{"compound": "amorphous InGaZnO4", "system": "In atom (bonded to 6 O; to 7 O without the defect; 3.65 Å from the defect) at interstitial H (charge -1; as a hydroxyl; nearest metals Zn at 2.3 Å, Ga at 2.4 Å, Zn at 2.6 Å, Ga at 2.7 Å and Zn at 2.7 Å)", "method": "DFT (r2SCAN)", "remark": "such values missed their lab check, which had only other elements; a learned potential made the glass; the structure isn't a minimum in HSE06; it may ionize in a larger cell; metals trap two of the electrons, and in HSE06 such forms are almost never as stable as charge +1; includes a lasting rearrangement of the glass", "quadrupole coupling constant C_Q of ¹¹⁵In [MHz]": 251, "asymmetry ηQ of the quadrupole coupling tensor": 0.47}
{"compound": "amorphous In-Ga-Zn-O (In:Ga:Zn = 1:1:2)", "system": "In atom (bonded to 5 O; to 6 O without the defect; 2.48 Å from the defect) at an O vacancy holding two H (charge 0; as two H on metals; the missing O was bonded to 3 In and 1 Zn; nearest metals In at 2.1 Å, Zn at 2.3 Å, In at 2.5 Å, In at 2.6 Å and Zn at 3.4 Å)", "method": "DFT (r2SCAN)", "remark": "such values missed their lab check, which had only other elements; a learned potential made the glass; includes a lasting rearrangement of the glass", "quadrupole coupling constant C_Q of ¹¹⁵In [MHz]": 199, "asymmetry ηQ of the quadrupole coupling tensor": 0.60}
{"compound": "amorphous In-Ga-Zn-O (In:Ga:Zn = 2:1:2)", "system": "In atom (bonded to 6 O at 2.10 to 2.29 Å), defect-free, quenched sample 4", "method": "r²SCAN with semicore states", "remark": "such values missed their lab check, which had only other elements; a learned potential made the glass", "quadrupole coupling constant C_Q of ¹¹⁵In [MHz]": -127}
{"compound": "amorphous In-Ga-Zn-O (In:Ga:Zn = 1:4:1)", "system": "In atom (bonded to 6 O; 2.58 Å from the defect) at an O vacancy holding two H (charge +2; as one H on metal and a hydroxyl; the missing O was bonded to 1 In and 2 Ga; nearest metals Ga at 1.6 Å, Ga at 2.0 Å, In at 2.6 Å, Ga at 3.2 Å and Ga at 3.3 Å)", "method": "LAK on r²SCAN geometries", "remark": "such values missed their lab check, which had only other elements; a learned potential made the glass", "quadrupole coupling constant C_Q of ¹¹⁵In [MHz]": 229}
{"compound": "amorphous In-Ga-Zn oxide (In:Ga:Zn = 3:1:2)", "system": "In atom (neighbours O at 2.05, 2.22, 2.33, 2.44 and 2.63 Å; H at 1.70 Å; nearest metal Zn at 3.05 Å; 1.7 Å from the defect) at interstitial H (charge -1; as H on metal; nearest metals In at 1.7 Å, Ga at 1.9 Å, Zn at 2.9 Å, Ga at 3.0 Å and Ga at 3.2 Å)", "method": "DFT (r2SCAN)", "remark": "such values missed their lab check, which had only other elements; a learned potential made the glass; usually not the lowest form at this charge", "quadrupole coupling constant C_Q of ¹¹⁵In [MHz]": -575, "asymmetry ηQ of the quadrupole coupling tensor": 0.28}
{"compound": "amorphous In-Ga-Zn-O (In:Ga:Zn = 5:1:3)", "system": "In atom (with a share of the trapped electrons; neighbours O at 2.12, 2.27, 2.29, 2.34 and 2.36 Å; nearest metal Zn at 2.84 Å; 2.01 Å from the defect) at an O vacancy (charge 0; the missing O was bonded to 3 In; nearest metals In at 2.0 Å, Zn at 2.2 Å, In at 2.4 Å, In at 2.5 Å and In at 2.9 Å)", "method": "DFT (r2SCAN)", "remark": "such values missed their lab check, which had only other elements; a learned potential made the glass; the structure isn't a minimum in HSE06; it may ionize in a larger cell", "quadrupole coupling constant C_Q of ¹¹⁵In [MHz]": -174, "asymmetry ηQ of the quadrupole coupling tensor": 0.76}
{"compound": "amorphous In-Ga-Zn-O (In:Ga:Zn = 10:1:1)", "system": "In atom (bonded to 5 O; 3.79 Å from the defect) at an O vacancy holding one H (charge -1; as H on metal; the missing O was bonded to 3 In; nearest metals In at 2.1 Å, In at 2.2 Å, In at 2.4 Å, Ga at 2.9 Å and In at 3.5 Å)", "method": "HSE06 on r²SCAN geometries", "remark": "such values missed their lab check, which had only other elements; a learned potential made the glass; it may ionize in a larger cell; metals trap two of the electrons, and in HSE06 such forms are almost never as stable as charge +1; includes a lasting rearrangement of the glass", "quadrupole coupling constant C_Q of ¹¹⁵In [MHz]": 236}
{"compound": "am-In2O3", "system": "In atom (bonded to 6 O; to 5 O without the defect; 2.52 Å from the defect) at interstitial H (charge +1; as a hydroxyl; nearest metals In at 2.5 Å, In at 2.6 Å, In at 2.7 Å, In at 2.8 Å and In at 3.0 Å)", "method": "DFT (r2SCAN)", "remark": "such values missed their lab check, which had only other elements; a learned potential made the glass", "quadrupole coupling constant C_Q of ¹¹⁵In [MHz]": 303, "asymmetry ηQ of the quadrupole coupling tensor": 0.15}
{"compound": "In-Zn-O in the amorphous phase (In:Zn at. ratio 1:1)", "system": "In atom (bonded to 5 O at 2.05 to 2.23 Å), defect-free, quenched sample 4", "method": "r²SCAN with semicore states", "remark": "such values missed their lab check, which had only other elements; a learned potential made the glass", "quadrupole coupling constant C_Q of ¹¹⁵In [MHz]": 434}
{"compound": "In-Ga-O in the amorphous phase (In:Ga at. ratio 3:1)", "system": "In atom (bonded to 7 O; to 5 O without the defect; 3.86 Å from the defect) at interstitial H (charge -1; as H on metal; nearest metals In at 1.8 Å, In at 2.0 Å, Ga at 3.3 Å, Ga at 3.4 Å and Ga at 3.5 Å)", "method": "DFT (r2SCAN)", "remark": "such values missed their lab check, which had only other elements; a learned potential made the glass; usually not the lowest form at this charge; includes a lasting rearrangement of the glass", "quadrupole coupling constant C_Q of ¹¹⁵In [MHz]": 272, "asymmetry ηQ of the quadrupole coupling tensor": 0.57}
{"compound": "amorphous In-Ga-Zn-O (In:Ga:Zn = 5:1:6)", "system": "In atom (neighbours O at 2.12, 2.14, 2.16, 2.16 and 2.22 Å; nearest metal Zn at 3.05 Å; 2.89 Å from the defect) at interstitial H (charge +1; as a hydroxyl; nearest metals Zn at 2.6 Å, Ga at 2.7 Å, Zn at 2.8 Å, Zn at 2.8 Å and In at 2.9 Å)", "method": "DFT (r2SCAN)", "remark": "such values missed their lab check, which had only other elements; a learned potential made the glass", "quadrupole coupling constant C_Q of ¹¹⁵In [MHz]": 245, "asymmetry ηQ of the quadrupole coupling tensor": 0.71}
{"compound": "In-Ga-O in the amorphous phase (In:Ga at. ratio 1:1)", "system": "In atom (bonded to 5 O; to 6 O without the defect; 2.39 Å from the defect) at an O vacancy (charge +2; the missing O was bonded to 2 In and 1 Ga; nearest metals In at 2.2 Å, In at 2.4 Å, Ga at 2.8 Å, Ga at 3.1 Å and Ga at 3.4 Å)", "method": "HSE06 on r²SCAN geometries", "remark": "such values missed their lab check, which had only other elements; a learned potential made the glass; includes a lasting rearrangement of the glass", "quadrupole coupling constant C_Q of ¹¹⁵In [MHz]": -456}
{"compound": "amorphous In-Ga-Zn-O (In:Ga:Zn = 4:1:1)", "system": "In atom (bonded to 4 O; to 6 O without the defect; 3.20 Å from the defect) at an O vacancy holding two H (charge +2; as one H on metal and a hydroxyl; the missing O was bonded to 4 In; nearest metals In at 2.1 Å, In at 2.2 Å, In at 2.3 Å, In at 2.7 Å and In at 3.6 Å)", "method": "DFT (r2SCAN)", "remark": "such values missed their lab check, which had only other elements; a learned potential made the glass; includes a lasting rearrangement of the glass", "quadrupole coupling constant C_Q of ¹¹⁵In [MHz]": -325, "asymmetry ηQ of the quadrupole coupling tensor": 0.86}
{"compound": "amorphous In-Ga-Zn-O (In:Ga:Zn = 1:3:2)", "system": "In atom (neighbours O at 2.09, 2.17, 2.21 and 2.30 Å; H at 1.80 Å; nearest metal Zn at 3.01 Å; 1.8 Å from the defect) at interstitial H (charge -1; as H on metal; nearest metals In at 1.8 Å, Zn at 2.2 Å, Zn at 2.9 Å, Zn at 2.9 Å and Ga at 3.1 Å)", "method": "HSE06 on r²SCAN geometries", "remark": "such values missed their lab check, which had only other elements; a learned potential made the glass; usually not the lowest form at this charge; includes a lasting rearrangement of the glass", "quadrupole coupling constant C_Q of ¹¹⁵In [MHz]": -333, "asymmetry ηQ of the quadrupole coupling tensor": 0.87}
{"compound": "In-Zn-O in the amorphous phase (In:Zn at. ratio 1:2)", "system": "In atom (bonded to 6 O; 3.69 Å from the defect) at an O vacancy holding two H (charge +2; as one H on metal and a hydroxyl; the missing O was bonded to 2 In and 2 Zn; nearest metals Zn at 1.9 Å, In at 2.0 Å, In at 2.3 Å, Zn at 3.0 Å and Zn at 3.5 Å)", "method": "DFT (r2SCAN)", "remark": "such values missed their lab check, which had only other elements; a learned potential made the glass", "quadrupole coupling constant C_Q of ¹¹⁵In [MHz]": 268, "asymmetry ηQ of the quadrupole coupling tensor": 0.51}
{"compound": "amorphous In-Ga-Zn-O (In:Ga:Zn = 2:1:3)", "system": "In atom (bonded to 5 O at 2.07 to 2.23 Å), defect-free, quenched sample 2", "method": "HSE06 on r²SCAN geometries", "remark": "such values missed their lab check, which had only other elements; a learned potential made the glass", "quadrupole coupling constant C_Q of ¹¹⁵In [MHz]": 381}